Bi₂In₂Ni₃ (space group C2/m, No. 12), biaxially strained by -2.4% in the (010) plane
functional: DFT-PBEsol
lattice parameter a: 12.25 Å
b lattice parameter: 4.233 Å
lattice parameter c: 5.249 Å
density ρ: 10.56 g cm⁻³
average nearest-neighbor distance: 2.596 Å
shortest Ni–neighbor distance in the first coordination shell: 2.550 Å